Relaxed structures from a DFT study of Mg on Si's site at the perfect 60° dislocation in Si (Fd-3m)

They can include metastable forms and reference structures, such as a clean host or a free molecule. Learned potentials proposed many of the starting structures, and made any amorphous part.

The defect in the dipole's cell (MgSi575), relaxed in r2SCAN:
576
Lattice="18.2425 -18.9558 -1.0481 21.6862 18.9558 0.6063 0 0 15.3992" pbc="T T T"
Si 23.828 -0.411 -0.179
Si 25.965 0.439 -0.192
Si 17.629 -2.762 -0.061
Si 19.82 -16.2 0.006
Si 22.106 -15.401 0.02
Si 15.477 -3.596 0.005
Si 22.107 -3.561 -0.032
Si 24.318 -2.746 -0.011
Si 15.479 -15.432 0.062
Si 15.634 -13.081 0.131
Si 22.272 -13.033 0.07
Si 24.546 -12.27 0.113
Si 17.84 -12.25 0.086
Si 17.888 -9.89 0.105
Si 24.591 -9.876 0.11
Si 20.099 -9.086 0.081
Si 13.498 -6.832 0.142
Si 20.048 -6.722 0.05
Si 26.843 -6.651 0.125
Si 15.641 -5.949 0.084
Si 22.26 -5.927 0.051
Si 29.096 -3.306 0.143
Si 11.298 -3.177 0.14
Si 13.54 -9.15 0.171
Si 26.847 -9.077 0.171
Si 29.096 -5.76 0.19
Si 11.34 -9.88 0.337
Si 10.894 -0.929 0.329
Si 31.538 -2.634 0.351
Si 32.228 -0.324 0.444
Si 9.125 -6.14 0.477
Si 38.794 -0.426 0.508
Si 34.502 0.401 0.513
Si 6.908 -6.783 0.599
Si 9.142 -3.855 0.586
Si 34.946 2.735 0.725
Si 5.005 -2.729 0.751
Si 30.792 3.842 0.892
Si 33.023 6.77 0.875
Si 5.444 -0.399 0.965
Si 7.716 0.318 1.036
Si 1.143 0.412 0.969
Si 30.808 6.128 0.997
Si 8.404 2.625 1.133
Si 28.594 9.867 1.134
Si 29.045 0.914 1.151
Si 28.638 3.162 1.338
Si 10.845 3.294 1.344
Si 10.845 5.747 1.3
Si 26.436 6.816 1.333
Si 13.09 9.065 1.32
Si 26.391 9.134 1.3
Si 22.215 9.946 1.308
Si 24.321 13.102 1.337
Si 17.665 5.897 1.447
Si 24.294 5.929 1.394
Si 13.098 6.638 1.366
Mg 19.829 9.032 1.418
Si 15.347 9.864 1.389
Si 15.389 12.258 1.375
Si 22.121 12.267 1.382
Si 17.664 13.015 1.417
Si 24.476 15.443 1.412
Si 15.609 2.711 1.501
Si 22.312 2.735 1.549
Si 17.819 3.53 1.524
Si 24.463 3.576 1.476
Si 19.925 6.474 1.465
Si 17.83 15.385 1.462
Si 20.116 16.185 1.471
Si 13.973 -0.459 1.675
Si 20.541 -0.413 1.731
Si 16.116 0.377 1.667
Si 22.723 0.395 1.738
Si 27.186 -0.296 1.757
Si 18.755 -15.399 1.942
Si 18.756 -3.567 1.881
Si 25.547 -3.503 1.946
Si 14.375 -2.809 1.924
Si 20.943 -2.762 1.872
Si 16.519 -16.237 1.965
Si 18.928 -13.039 2
Si 21.166 -12.238 1.996
Si 21.218 -9.87 2.006
Si 16.794 -9.097 2.034
Si 23.455 -9.082 2.024
Si 16.737 -6.743 2.01
Si 23.42 -6.702 1.987
Si 18.922 -5.928 1.967
Si 25.655 -5.888 2.026
Si 12.361 -3.908 2.044
Si 27.787 -2.61 2.003
Si 14.574 -12.261 2.064
Si 14.611 -9.924 2.092
Si 27.971 -9.922 2.114
Si 30.228 -6.621 2.14
Si 12.433 -6.19 2.119
Si 32.517 -5.882 2.248
Si 10.236 -9.162 2.299
Si 32.638 -3.494 2.283
Si 34.986 -2.76 2.346
Si 31.168 0.712 2.265
Si 10.226 -6.862 2.362
Si 35.499 -0.429 2.433
Si 5.858 -5.964 2.546
Si 8.124 -2.95 2.546
Si 37.769 0.381 2.451
Si 5.936 -3.637 2.644
Si 33.953 3.616 2.666
Si 10.847 -0.898 2.775
Si 31.75 2.937 2.759
Si 34.054 5.946 2.771
Si 2.188 -0.398 2.894
Si 4.477 0.407 2.933
Si 8.568 -0.668 2.957
Si 4.952 2.744 2.993
Si 29.714 6.827 2.971
Si 29.696 9.13 3.029
Si 7.298 3.466 3.06
Si 7.419 5.857 3.094
Si 27.548 6.047 3.24
Si 9.708 6.598 3.201
Si 11.957 9.901 3.227
Si 25.304 9.929 3.223
Si 12.148 2.624 3.326
Si 14.287 5.878 3.314
Si 23.183 6.721 3.312
Si 23.123 9.08 3.278
Si 25.334 12.259 3.251
Si 21.003 13.016 3.321
Si 25.558 2.792 3.421
Si 14.394 3.493 3.391
Si 27.645 3.722 3.37
Si 21.02 5.843 3.405
Si 16.519 6.7 3.359
Si 16.436 9.086 3.361
Si 18.619 9.889 3.448
Si 18.751 12.23 3.357
Si 21.187 15.38 3.384
Si 23.431 16.22 3.366
Si 12.69 0.305 3.504
Si 18.992 2.744 3.471
Si 21.199 3.498 3.487
Si 17.221 -0.427 3.635
Si 19.387 0.395 3.629
Si 23.931 -0.399 3.688
Si 26.096 0.484 3.686
Si 22.11 -3.556 3.818
Si 17.636 -2.77 3.797
Si 24.328 -2.746 3.841
Si 19.82 -16.196 3.857
Si 15.464 -15.431 3.897
Si 22.102 -15.394 3.869
Si 22.27 -13.028 3.919
Si 17.839 -12.251 3.933
Si 20.099 -9.085 3.928
Si 20.049 -6.72 3.897
Si 15.639 -5.957 3.94
Si 22.263 -5.924 3.899
Si 15.486 -3.601 3.851
Si 11.22 -2.998 3.854
Si 15.629 -13.077 3.969
Si 24.543 -12.267 3.96
Si 17.888 -9.89 3.952
Si 24.589 -9.874 3.958
Si 13.542 -9.182 4.049
Si 26.845 -9.078 4.02
Si 13.51 -6.872 4.046
Si 26.838 -6.653 3.974
Si 29.088 -5.764 4.035
Si 29.08 -3.314 3.984
Si 11.336 -9.904 4.192
Si 31.504 -2.64 4.189
Si 32.058 -0.303 4.205
Si 9.134 -6.095 4.314
Si 34.402 0.411 4.321
Si 6.919 -6.755 4.44
Si 9.136 -3.797 4.411
Si 38.805 -0.43 4.362
Si 5.013 -2.747 4.618
Si 34.922 2.736 4.557
Si 33.012 6.744 4.731
Si 1.132 0.419 4.814
Si 30.8 3.784 4.766
Si 5.534 -0.422 4.855
Si 30.798 6.082 4.859
Si 7.878 0.29 4.974
Si 8.431 2.626 4.994
Si 28.602 9.893 4.977
Si 26.423 6.856 5.129
Si 26.397 9.167 5.125
Si 10.854 3.296 5.204
Si 10.844 5.746 5.155
Si 24.292 5.941 5.235
Si 13.091 6.635 5.219
Si 13.052 9.06 5.19
Si 22.025 9.875 5.21
Si 22.091 12.236 5.239
Si 15.387 12.252 5.231
Si 24.302 13.062 5.203
Si 15.611 2.724 5.349
Si 28.716 2.981 5.323
Si 24.45 3.584 5.332
Si 17.671 5.907 5.293
Si 19.883 6.705 5.292
Si 19.806 9.077 5.28
Si 15.292 9.856 5.256
Si 17.657 13.041 5.27
Si 17.827 15.401 5.324
Si 24.471 15.418 5.276
Si 20.116 16.185 5.318
Si 22.316 2.712 5.414
Si 17.827 3.539 5.375
Si 13.844 -0.502 5.499
Si 16.011 0.376 5.503
Si 20.553 -0.419 5.564
Si 22.728 0.381 5.569
Si 18.76 -3.574 5.736
Si 20.944 -2.766 5.723
Si 27.247 -0.323 5.681
Si 16.504 -16.231 5.808
Si 18.747 -15.401 5.791
Si 18.922 -13.041 5.85
Si 21.163 -12.241 5.847
Si 23.414 -6.707 5.839
Si 18.929 -5.932 5.819
Si 12.291 -3.738 5.808
Si 25.542 -3.513 5.8
Si 14.378 -2.811 5.763
Si 14.592 -12.275 5.918
Si 14.63 -9.949 5.95
Si 21.213 -9.872 5.856
Si 16.801 -9.096 5.884
Si 23.451 -9.086 5.874
Si 16.745 -6.741 5.861
Si 12.385 -6.062 5.935
Si 25.65 -5.895 5.878
Si 27.787 -2.641 5.862
Si 27.957 -9.919 5.972
Si 30.224 -6.614 5.99
Si 10.24 -9.144 6.139
Si 32.514 -5.869 6.094
Si 32.635 -3.476 6.126
Si 10.219 -6.842 6.201
Si 34.979 -2.74 6.195
Si 35.457 -0.407 6.248
Si 31.37 0.655 6.221
Si 37.748 0.387 6.281
Si 5.879 -5.958 6.402
Si 8.186 -2.949 6.419
Si 29.092 0.881 6.404
Si 5.982 -3.628 6.509
Si 33.997 3.627 6.527
Si 31.812 2.937 6.631
Si 34.071 5.952 6.625
Si 2.168 -0.394 6.725
Si 4.437 0.417 6.744
Si 4.949 2.748 6.835
Si 29.706 6.848 6.81
Si 8.77 -0.725 6.914
Si 7.296 3.48 6.901
Si 7.415 5.866 6.94
Si 29.701 9.148 6.87
Si 27.575 3.89 7.133
Si 27.501 6.172 7.056
Si 9.704 6.603 7.051
Si 23.133 9.085 7.126
Si 11.937 9.906 7.089
Si 25.321 9.91 7.076
Si 25.359 12.248 7.107
Si 12.152 2.594 7.184
Si 14.393 3.484 7.243
Si 14.281 5.87 7.165
Si 21.012 5.911 7.219
Si 16.515 6.687 7.204
Si 23.195 6.731 7.165
Si 16.472 9.068 7.169
Si 18.715 9.851 7.201
Si 18.766 12.223 7.183
Si 21.005 13.025 7.174
Si 21.18 15.386 7.233
Si 23.417 16.224 7.209
Si 18.998 2.745 7.319
Si 25.563 2.792 7.257
Si 21.185 3.549 7.309
Si 17.222 -0.42 7.45
Si 12.754 0.28 7.427
Si 23.83 -0.419 7.531
Si 19.399 0.398 7.459
Si 25.963 0.44 7.51
Si 17.627 -2.762 7.64
Si 19.819 -16.2 7.706
Si 22.105 -15.402 7.72
Si 15.477 -3.597 7.706
Si 22.107 -3.564 7.67
Si 24.319 -2.751 7.693
Si 15.479 -15.429 7.761
Si 15.634 -13.079 7.83
Si 22.27 -13.034 7.77
Si 24.543 -12.271 7.813
Si 17.84 -12.249 7.785
Si 17.887 -9.89 7.804
Si 24.582 -9.877 7.812
Si 20.098 -9.086 7.781
Si 13.499 -6.832 7.841
Si 20.047 -6.724 7.751
Si 26.84 -6.653 7.825
Si 15.64 -5.95 7.784
Si 22.259 -5.928 7.751
Si 29.093 -3.305 7.842
Si 11.298 -3.177 7.84
Si 13.543 -9.15 7.867
Si 26.834 -9.077 7.873
Si 29.092 -5.758 7.89
Si 11.346 -9.881 8.033
Si 10.893 -0.929 8.029
Si 31.534 -2.63 8.05
Si 32.227 -0.321 8.143
Si 9.127 -6.141 8.177
Si 38.793 -0.423 8.207
Si 34.498 0.413 8.211
Si 6.913 -6.783 8.297
Si 9.144 -3.855 8.285
Si 34.944 2.744 8.424
Si 4.991 -2.745 8.451
Si 30.795 3.842 8.59
Si 33.024 6.77 8.573
Si 5.434 -0.41 8.665
Si 7.709 0.311 8.736
Si 1.143 0.413 8.668
Si 30.809 6.127 8.695
Si 29.047 0.912 8.849
Si 8.399 2.62 8.833
Si 28.597 9.867 8.83
Si 28.642 3.161 9.036
Si 10.841 3.29 9.044
Si 10.84 5.743 9
Si 26.436 6.818 9.032
Si 13.081 9.061 9.022
Si 26.397 9.136 8.995
Si 24.301 13.068 9.041
Si 17.677 5.914 9.14
Si 24.293 5.936 9.092
Si 13.092 6.634 9.066
Si 19.891 6.708 9.14
Si 19.835 9.073 9.107
Si 15.34 9.86 9.085
Si 22.047 9.877 9.064
Si 22.094 12.237 9.088
Si 15.39 12.257 9.075
Si 17.665 13.023 9.11
Si 24.457 15.42 9.113
Si 15.624 2.727 9.2
Si 22.313 2.744 9.249
Si 17.833 3.547 9.221
Si 24.461 3.583 9.174
Si 17.829 15.394 9.16
Si 20.116 16.19 9.17
Si 13.977 -0.456 9.375
Si 20.541 -0.415 9.431
Si 16.116 0.389 9.366
Si 22.72 0.4 9.44
Si 27.187 -0.297 9.456
Si 18.754 -15.397 9.642
Si 18.756 -3.569 9.581
Si 25.548 -3.509 9.647
Si 14.377 -2.806 9.624
Si 20.941 -2.763 9.572
Si 16.518 -16.234 9.665
Si 18.926 -13.037 9.7
Si 21.165 -12.238 9.696
Si 21.214 -9.871 9.707
Si 16.793 -9.097 9.734
Si 23.451 -9.082 9.727
Si 16.736 -6.744 9.71
Si 23.418 -6.703 9.688
Si 18.921 -5.929 9.667
Si 25.654 -5.891 9.727
Si 12.365 -3.905 9.744
Si 27.786 -2.611 9.703
Si 14.574 -12.261 9.764
Si 14.61 -9.924 9.792
Si 27.964 -9.923 9.812
Si 30.226 -6.62 9.838
Si 12.436 -6.187 9.818
Si 32.516 -5.879 9.946
Si 10.247 -9.161 9.994
Si 32.636 -3.49 9.981
Si 34.978 -2.742 10.035
Si 31.169 0.713 9.965
Si 10.231 -6.861 10.061
Si 35.496 -0.416 10.128
Si 37.768 0.386 10.149
Si 5.866 -5.961 10.245
Si 8.127 -2.949 10.245
Si 5.94 -3.635 10.345
Si 33.953 3.619 10.368
Si 10.847 -0.895 10.474
Si 31.751 2.938 10.459
Si 34.053 5.948 10.472
Si 2.189 -0.396 10.594
Si 4.477 0.407 10.633
Si 8.569 -0.667 10.656
Si 4.951 2.744 10.692
Si 29.717 6.827 10.669
Si 29.712 9.13 10.718
Si 7.298 3.466 10.759
Si 7.417 5.856 10.794
Si 27.552 6.045 10.936
Si 9.706 6.598 10.901
Si 11.948 9.902 10.921
Si 25.314 9.936 10.914
Si 12.151 2.626 11.024
Si 14.287 5.88 11.012
Si 23.191 6.728 11.017
Si 16.484 9.075 11.021
Si 23.141 9.084 10.982
Si 18.727 9.862 11.014
Si 18.774 12.233 11.036
Si 25.346 12.263 10.952
Si 21.016 13.032 11.024
Si 25.563 2.792 11.114
Si 14.398 3.496 11.088
Si 27.649 3.72 11.067
Si 21.007 5.915 11.074
Si 16.522 6.694 11.052
Si 21.19 15.393 11.084
Si 23.434 16.222 11.067
Si 12.691 0.308 11.203
Si 18.996 2.748 11.168
Si 21.181 3.555 11.154
Si 17.224 -0.423 11.332
Si 19.388 0.4 11.327
Si 23.934 -0.405 11.38
Si 26.097 0.484 11.384
Si 22.111 -3.557 11.517
Si 17.635 -2.767 11.496
Si 24.329 -2.75 11.538
Si 19.82 -16.194 11.556
Si 15.463 -15.431 11.598
Si 22.103 -15.393 11.568
Si 22.27 -13.028 11.619
Si 17.838 -12.252 11.633
Si 20.097 -9.086 11.63
Si 20.049 -6.721 11.597
Si 15.639 -5.956 11.64
Si 22.262 -5.924 11.599
Si 15.488 -3.601 11.55
Si 11.223 -2.995 11.552
Si 15.628 -13.077 11.67
Si 24.543 -12.266 11.66
Si 17.886 -9.891 11.653
Si 24.59 -9.874 11.658
Si 26.846 -9.078 11.72
Si 13.511 -6.872 11.746
Si 26.839 -6.655 11.674
Si 29.089 -5.764 11.735
Si 29.081 -3.314 11.683
Si 13.543 -9.182 11.75
Si 11.337 -9.903 11.893
Si 31.504 -2.639 11.889
Si 32.058 -0.303 11.905
Si 9.14 -6.093 12.013
Si 34.402 0.412 12.022
Si 6.927 -6.754 12.137
Si 9.139 -3.795 12.109
Si 38.805 -0.424 12.061
Si 5.017 -2.744 12.317
Si 34.921 2.736 12.259
Si 33.013 6.745 12.433
Si 1.133 0.422 12.512
Si 30.801 3.784 12.468
Si 5.536 -0.42 12.555
Si 30.799 6.083 12.559
Si 7.88 0.292 12.673
Si 8.433 2.628 12.693
Si 28.627 9.893 12.663
Si 26.43 6.856 12.824
Si 26.43 9.167 12.797
Si 10.857 3.299 12.902
Si 10.848 5.749 12.854
Si 24.3 5.939 12.936
Si 13.098 6.639 12.916
Si 13.072 9.064 12.862
Si 19.841 9.08 12.93
Si 15.323 9.862 12.927
Si 22.058 9.881 12.914
Si 22.101 12.242 12.941
Si 15.392 12.257 12.926
Si 17.658 13.056 12.945
Si 24.312 13.067 12.902
Si 15.614 2.728 13.047
Si 28.717 2.982 13.023
Si 24.454 3.582 13.025
Si 17.677 5.912 12.992
Si 19.889 6.71 12.997
Si 17.828 15.413 12.998
Si 24.475 15.422 12.978
Si 20.117 16.193 13.016
Si 22.315 2.724 13.076
Si 17.83 3.543 13.071
Si 13.845 -0.5 13.197
Si 16.012 0.379 13.199
Si 22.726 0.387 13.246
Si 20.554 -0.416 13.26
Si 18.761 -3.572 13.433
Si 20.945 -2.764 13.421
Si 27.249 -0.324 13.379
Si 16.504 -16.233 13.509
Si 18.747 -15.402 13.491
Si 18.922 -13.041 13.55
Si 21.163 -12.241 13.547
Si 23.415 -6.706 13.538
Si 18.929 -5.931 13.518
Si 12.291 -3.737 13.507
Si 25.543 -3.513 13.499
Si 14.378 -2.809 13.462
Si 14.592 -12.275 13.62
Si 21.214 -9.873 13.556
Si 16.799 -9.095 13.585
Si 23.452 -9.086 13.575
Si 16.745 -6.741 13.561
Si 12.386 -6.062 13.635
Si 25.651 -5.895 13.578
Si 27.789 -2.642 13.561
Si 14.628 -9.949 13.652
Si 27.973 -9.917 13.665
Si 30.229 -6.614 13.687
Si 10.24 -9.144 13.841
Si 32.517 -5.869 13.792
Si 32.638 -3.478 13.823
Si 10.219 -6.841 13.902
Si 34.984 -2.752 13.889
Si 35.46 -0.416 13.946
Si 31.37 0.655 13.922
Si 37.749 0.385 13.982
Si 5.885 -5.954 14.098
Si 8.19 -2.947 14.117
Si 29.092 0.881 14.105
Si 5.986 -3.624 14.208
Si 33.997 3.625 14.231
Si 31.812 2.937 14.332
Si 34.071 5.951 14.327
Si 2.17 -0.389 14.423
Si 4.439 0.421 14.443
Si 4.951 2.751 14.533
Si 29.706 6.849 14.511
Si 8.772 -0.722 14.614
Si 7.299 3.482 14.6
Si 7.419 5.868 14.639
Si 29.701 9.149 14.57
Si 9.709 6.605 14.749
Si 18.652 9.943 14.728
Si 25.376 9.91 14.745
Si 27.574 3.891 14.832
Si 27.501 6.173 14.755
Si 23.204 9.083 14.805
Si 11.96 9.906 14.776
Si 25.366 12.249 14.807
Si 12.153 2.596 14.882
Si 14.395 3.487 14.941
Si 14.29 5.876 14.865
Si 21.028 5.874 14.906
Si 16.528 6.697 14.903
Si 23.206 6.724 14.865
Si 16.47 9.081 14.856
Si 18.758 12.268 14.86
Si 21.011 13.035 14.87
Si 21.183 15.393 14.93
Si 23.42 16.231 14.909
Si 18.998 2.751 15.017
Si 25.562 2.789 14.954
Si 21.2 3.519 14.985
Si 17.222 -0.418 15.146
Si 12.755 0.282 15.126
Si 19.401 0.4 15.157
